{"compound": "ordered Mg0.5Cd0.5B2C2", "space_group": "P2/m, No. 10", "method": "SevenNet-0 (machine-learned potential)", "VRH shear modulus G [GPa]": 49.20, "polycrystalline Young's modulus (Hill) [GPa]": 133.0, "Hill-averaged Poisson ratio": 0.351, "longitudinal sound speed in the polycrystalline material [km s⁻¹]": 7.657, "transverse elastic wave velocity in the polycrystal [km s⁻¹]": 3.665, "θD from elastic constants [K]": 563.3}
{"compound": "BiSbSe3", "space_group": "R3m, No. 160", "method": "PBE+D3(BJ)", "VRH shear modulus G [GPa]": 25.35, "polycrystalline Young's modulus (Hill) [GPa]": 62.86, "elastic tensor component C11 [GPa]": 90.07, "elastic tensor component C12 [GPa]": 24.31, "elastic tensor component C13 [GPa]": 25.44, "elastic tensor component C33 [GPa]": 47.89}